TiCrAlC in P-3m1, P3m1 order with 17% unlike pairs
functional: r2SCAN meta-GGA
remark: doubtful: it includes the strain energy of another functional's geometry
energy of formation: -0.41 eV per atom

Si7C6Ge in R3m
functional: rev-vdW-DF2
energy of formation: -0.10 eV per atom

C14 Mg2Sr in P6_3/mmc
functional: MACE-MPA-0 (machine-learned potential)
energy of formation: -0.10 eV per atom
lab value: formation enthalpy = -21.3 kJ/mol, or -0.0737 eV/atom (MgZn2 type (C14), 298 K)

MoSi4C5 in P3m1
functional: DFT (PBE)
remark: doubtful: it includes the strain energy of another functional's geometry
energy of formation: -0.03 eV per atom

VTaS5 in I4mm
functional: DFT (PBEsol)
energy of formation: -0.42 eV per atom

BiSbS3 in R3m
functional: PBE+D3(BJ)
energy of formation: -0.41 eV per atom

TaBiBa2O6 in Amm2
functional: MACE-MPA-0 (machine-learned potential)
energy of formation: -2.61 eV per atom

LaLuSc2O6 in R32
functional: r2SCAN meta-GGA
remark: doubtful: it includes the strain energy of another functional's geometry
energy of formation: -3.78 eV per atom